DFT results

When Ca<sub>2</sub>Au<sub>2</sub>Cu [No. 71] is calculated with MACE-MPA-0 (machine-learned potential), the volume is 22.9 Å³/atom.